Ni₂RbK₃O₄ in Amm2, No. 38 was studied in SevenNet-0+D3(BJ) (machine-learned potential), where its volume equals 20.5 Å³ per atom.
A (10-10)-oriented surface of Hf₂S (dihafnium sulfide) in P6₃/mmc, No. 194 (8.8 Å slab) was studied in PBE, where its mean distance to the nearest neighbour equals 2.579 Å, its distance between the film's outermost nuclei equals 7.572 Å and its shortest distance between two atoms equals 2.529 Å.
The (100) surface of YCuAs2 in P4/nmm (5.8 Å film) was studied in PBE (remark: doubtful: it includes the strain energy of another functional's geometry), where its surface energy equals 1.25 J/m².
A (101)-oriented surface of ThCr2Si2-type Co₂LaP₂ (7.1 Å slab) was studied in PBE, where its work function equals 4.22 eV.
Within PBEsol+D3, AlIn₂PAs₂ in P3m1, No. 156 is found to have a hole mass (harmonic mean over directions) of 0.087 m_e.
Within PBEsol, a (001)-oriented surface of fcc cobalt metal (8.7 Å slab) is found to have a work function of 4.79 eV. When Co (fcc, Fm-3m) is measured, the work function is 5 eV.
Within optB88-vdW, the point defect P_S (site 1 of 3) in Sn₂S₃Se in P3m1, No. 156 (site fraction 1/12) (remark: doubtful: the moment doesn't fit the electron count, so bands are partly filled on this k-mesh) is found to have a net spin moment of the cell of 0.508 μB and a largest spin moment on one atom of 0.192 μB.
An isolated sheet of SbGaSe₂Te in R3m, No. 160 (3L) was studied in PBE+D3(BJ), where its mean distance to the nearest neighbour equals 2.758 Å, its height between the outermost atoms equals 25.45 Å and its mean spacing of the layers equals 9.420 Å.
Within PBEsol, the neutral point defect Nᵢ in GaInNAs in R3m, No. 160 (-1% biaxial strain in the (0001) plane of the ordered structure, 28-atom supercell, referenced to the pure elements) (remark: doubtful: it includes the strain energy of another functional's geometry) is found to have a defect formation energy of 1.94 eV.
InAl₂Y₃N₆ in P3m1, No. 156 was studied in PBE, where its hole mass (harmonic mean over directions) equals 0.502 m_e.
Within MACE-MPA-0 (machine-learned potential), a (110)-oriented surface of Al₇Cu in Pmmm, No. 47 (11.4 Å slab) is found to have a surface energy of 0.73 J/m².
The point defect In_Ti in TiSnS₄ in P-3m1, No. 164 (site fraction 1/4) was studied in r²SCAN+D3(BJ), where its calculated gap between filled and empty levels equals 0.000 eV.